First-principles data

wurtzite GaN in P63mc, Mn on Ga's site next to interstitial F, charge +1, spin 1, about Cs symmetry, nucleus: Ga with 4 N at 1.93 to 1.98 Å, 3.23 Å from the atom with the most spin, mean of 2 alike / DD-PBE0 on HSE06 geometries (remark: may be spin-contaminated) / CQ(⁶⁹Ga) 20.3 MHz / Voronoi atomic spin population ρ 0.004 electrons